We ran r²SCAN on a dangling bond on a Si atom back-bonded to three Si, near the interface between SiO2 and Si-strained Si0.75Ge0.25(001) (0.8 Å into the Si0.75Ge0.25 from interface 2, total charge +1, reaction: Si-H + H in a bond of the channel → bare Si + H2) (remark: one path at one site in one model; the reactants have a lower arrangement; the same calculation in HSE06 missed its lab check) and found that its initial state (IS) energy with the zero set at the noninteracting neutral dangling bond, gas-phase H2 and Si0.75Ge0.25 valence-band-edge hole is 0.12 eV.